Calculated properties

cubic IrNaAgKH$_6$ (#216)
functional: HSE06
remark: doubtful: it includes the strain energy of another functional's geometry
energy of mixing from K2NaIrH6 and Ag2NaIrH6 in the Fm-3m structure: 12.40 meV/atom